When La3Ir7Zn2 [R-3m] is calculated with r2SCAN, the calculated band-gap energy is 0.00 eV.